First-principles data

According to DFT (r2SCAN), La2 N6 Ta2 Th1 (space group I4/mmm) has a bulk modulus B0 of 194 GPa. At the DFT (r2SCAN) level, Al14 Rb1 Te2 Th6 Y2 (space group R-3m) shows a bulk modulus B0 of 69 GPa. According to DFT (r2SCAN), Nb1 O5 Ta1 (space group P21/m) has a bulk modulus B0 of 186 GPa. At the DFT (r2SCAN) level, Mo8 Sb1 Si15 (space group P4mm) shows a bulk modulus B0 of 210 GPa. At the r2SCAN+rVV10 level, K2Li6ThTe6 (space group R-3) shows a bulk modulus B0 of 28 GPa. At the DFT (r2SCAN) level, K3 O15 W5 (space group P4/mbm) shows a bulk modulus B0 of 213 GPa. According to r2SCAN+rVV10, Mg1 Pb2 Se3 (space group P21/m) has a bulk modulus B0 of 56 GPa. According to DFT-PBEsol, Al1 Pt4 Zn11 (space group I4/mmm) has a bulk modulus B0 of 151 GPa. According to r2SCAN+rVV10, Al1 As1 Be2 Ga1 Sb1 Te2 (space group P21) has a bulk modulus B0 of 62 GPa. According to r2SCAN+rVV10, KTmZrSe4 (space group Pnma) has a bulk modulus B0 of 51 GPa. At the DFT (r2SCAN) level, cubic perovskite sodium tantalate shows a bulk modulus B0 of 213 GPa. At the DFT (r2SCAN) level, GeSiSb2As2 (space group Pbam) shows a bulk modulus B0 of 18 GPa. According to r2SCAN+U+rVV10, Mn5 Mo1 O13 (space group P-3) has a bulk modulus B0 of 50 GPa. At the DFT (r2SCAN) level, Pd4 Ti1 Zn3 (space group P21) shows a bulk modulus B0 of 157 GPa. According to DFT (r2SCAN), B3 Cs1 F12 Mg1 (space group R-3) has a bulk modulus B0 of 11 GPa. According to DFT (r2SCAN), Al1 Ga2 Sc1 (space group P4/mmm) has a bulk modulus B0 of 87 GPa. According to DFT (r2SCAN), Ga4 N10 Na1 Sc3 Zr2 (space group R3m) has a bulk modulus B0 of 169 GPa. At the DFT (r2SCAN) level, Ge1 O5 Sr3 (space group P4/ncc) shows a bulk modulus B0 of 54 GPa. According to DFT (r2SCAN), Ge2 O10 Ru3 (space group P21/c) has a bulk modulus B0 of 119 GPa. At the r2SCAN+rVV10 level, Si6 Ta1 W2 (space group C222) shows a bulk modulus B0 of 226 GPa. According to DFT (r2SCAN), Na1 Pa1 Pd6 (space group P4/mmm) has a bulk modulus B0 of 134 GPa. According to DFT (r2SCAN), Mg1 O6 Zn5 (space group P31m) has a bulk modulus B0 of 145 GPa. At the r2SCAN+rVV10 level, Cu2 Ge1 Se2 Te1 (space group Cc) shows a bulk modulus B0 of 67 GPa. According to r2SCAN+rVV10, La2ReO5 (space group I4/m) has a bulk modulus B0 of 149 GPa.